DFT results

At the r2SCAN+rVV10 level, HgGeS (P3m1) shows a K_0 of 25 GPa.
According to r2SCAN, the Hf-Ru-Pd compound Hf5Ru4Pd (P4/mmm) has a ΔE_f of -0.8 eV per atom.
According to r2SCAN + SOC, AuC2N7Sr6 (P2_12_12) has a SOC-induced valence-band spin splitting of 6 meV, a conduction-band spin splitting of 0.00 meV and a spin-splitting parameter α of the conduction band of 0.05 eV Å.
At the HSE06 level, the strontium aluminum titanium oxide Sr3Al2TiO8 (P-3m1) shows a calculated band gap of 4.0 eV.
At the r2SCAN level, the radium strontium titanium oxide Ra2SrTi3O9 (Cmm2) shows a NN Ti–O separation of 1.80 Å, a NN Sr–O separation of 2.68 Å and a NN Ra–O separation of 2.82 Å.
According to r2SCAN, the sodium neptunium hafnium sulfide Na3Np2HfS6 (C2/m) has a NN Hf–S separation of 2.60 Å, a NN Np–S separation of 2.80 Å and a NN Na–S separation of 2.83 Å.
According to r2SCAN+rVV10, the potassium protactinium oxide K8PaO6 (R-3) has a ΔE_f of -1.9 eV per atom.
According to r2SCAN, the lithium barium silver hydride LiBa2AgH6 (Fm-3m) has a bandgap (r2SCAN, SOC not included) of 1.58 eV.
At the r2SCAN+rVV10 level, the silver indium tin telluride AgInSnTe4 (I-4) shows a mean atomic volume of 34 Å³ per atom.
At the r2SCAN level, Sm3Co11B4 (P6/mmm) shows a theoretical density of 8.76 g/cm^3.
At the r2SCAN level, the lanthanum chromium iron carbide LaCrFeC2 (I-4m2) shows a V_zz at the La nucleus of -17.7 ×10²¹ V/m², an asymmetry parameter of the electric field gradient at La of 0.00, a modulus of the lanthanum nuclear quadrupole coupling e²Qq/h of 88.2 MHz, a highest zero-field quadrupole resonance frequency of the La nuclei of 18.9 MHz, a V_zz at the Cr nucleus of 4.91 ×10²¹ V/m² and an asymmetry parameter of the electric field gradient at Cr of 0.00.
At the r2SCAN shifted to the HSE06 gap level, the potassium copper palladium fluoride KCuPd2F8 (P-1) shows a refractive index n (λ → ∞) of 1.98, an optical dielectric constant of 3.93, a static electronic birefringence of 0.342, a birefringence at a wavelength of 589 nm of 1.903, an E_onset (direct absorption, α = 1/μm) of 1.96 eV and a calculated excess of the optical onset over the energy gap of 0.03 eV.
According to r2SCAN+rVV10, the 119Sn Mössbauer effect in calcium tin selenide CaSn4Se5 (Immm) has an average Mössbauer isomer shift (IS) referenced to CaSnO3 or SnO2 of 3.77 mm/s.
At the r2SCAN level, the Ta-Nb-Ir compound Ta6Nb5Ir (Immm) shows a total DOS at the Fermi energy calculated with SOC of 0.94 per eV per atom and a cohesive energy with SOC of 7.12 eV per atom.
At the r2SCAN level, the Y-Sc compound Y3Sc (Imm2) shows an average net Bader charge per Sc atom of -0.36 e.
At the r2SCAN level, ordered Cd0.2Zn0.8O (I-4m2) shows a K_0 of 140 GPa.
At the r2SCAN level, KAgO2 (Pmmm) shows an electron mass parallel to the a-axis of 0.54 mₑ, an electron m* (∥ c) of 0.72 mₑ and a b-axis electron effective mass of 4.0 mₑ.
At the r2SCAN level, the barium silver arsenide BaAg4As3 (P4/mmm) shows a volume-specific absorption cross-section σ_abs/V of a small sphere in H₂O (400–700 nm) of 14 μm²/μm³ and a volume-specific absorption cross-section σ_abs/V of a small sphere in H₂O (700–1350 nm) of 10 μm²/μm³.
At the r2SCAN level, the Rh-Pt-In compound RhPt5In2 (Pbam) shows a ΔE_f of -0.4 eV per atom.
At the r2SCAN level, Fe3Sb (Fm-3m) shows a ΔE_f of 0.1 eV per atom.
At the HSE06 level, C32H30N10O4S2 (P-1) shows a calculated minimum vertical gap between the valence and conduction bands of 3.01 eV and a calculated energy gap including spin-orbit interaction of 2.99 eV.
At the r2SCAN level, MnSc2Se4 (Fd-3m) shows an energy separation to the next valence band of the same spin of 0.00 eV.
According to HSE06, ordered RuI1.5Cl1.5 (Pm) has a calculated band gap of 0.8 eV.
According to r2SCAN+rVV10, the Ba-Sr-Pd-Bi compound Ba2SrPd4Bi3 (P-4m2) has a ΔE_f of -0.7 eV per atom.
At the r2SCAN level, BCuGdO5Ra (P4bm) shows a m_e* (∥ ab) of 0.68 mₑ and an electron m* (∥ c) of 44 mₑ.
According to HSE06, the europium magnesium hydride EuMg2H6 (P4/mmm) has a calculated minimum vertical gap between the valence and conduction bands of 1.53 eV.
According to r2SCAN+rVV10, the tantalum vanadium telluride TaVTe3 (C2/m) has a V_zz at the Ta nucleus of -23.0 ×10²¹ V/m², an asymmetry parameter of the electric field gradient at Ta of 0.44, a modulus of the tantalum nuclear quadrupole coupling e²Qq/h of 1760 MHz, a highest zero-field quadrupole resonance frequency of the Ta nuclei of 370 MHz, a V_zz at the V nucleus of 3.27 ×10²¹ V/m² and an asymmetry parameter of the electric field gradient at V of 0.48.
According to r2SCAN, Bi3TiTaO9 (P21) has a mean atomic volume of 13 Å³ per atom.
At the r2SCAN level, the calcium lanthanum platinum boride CaLaPt8B2 (P6/mmm) shows a mean atomic volume of 17 Å³ per atom.
According to r2SCAN+rVV10, C18H30Ag6N4O18S2 (P-1) has an elastic tensor component C45 of -0.7 GPa, an elastic tensor component C46 of 1.0 GPa and an elastic tensor component C56 of 0.3 GPa.
At the r2SCAN level, the Ni-Bi compound Ni3Bi4 (C2/m) shows a free-carrier plasma frequency of 4.95 eV, a Fermi-surface rms average of v_F of 5.90 ×10⁵ m/s, an electrical resistivity times electron MFP of 12.7 ×10⁻¹⁶ Ω m², a minimum plasma energy ħω_p of 3.82 eV, a largest principal plasma frequency of 5.78 eV and a resistivity × MFP along the best axis of 10.0 ×10⁻¹⁶ Ω m².
According to r2SCAN, Y3ScO6 (Cmc21) has an electron band mass of 4.00 mₑ.